## bismuth tetrathiophosphate in No. 73
r²SCAN, corrected for spin-orbit coupling results
calculated least direct gap: 1.50 eV